Computed values

Within PBEsol, an individual W adatom on Ag(111) at +3% (tensile) in-plane biaxial strain (remark: not checked against measurements) is found to have a hopping barrier along the easiest diffusion direction of 0.022 eV. Within RPBE, an individual Ag adatom on Au(111) at +3% (tensile) in-plane biaxial strain (remark: not checked against measurements) is found to have a hopping barrier along the easiest diffusion direction of 0.078 eV.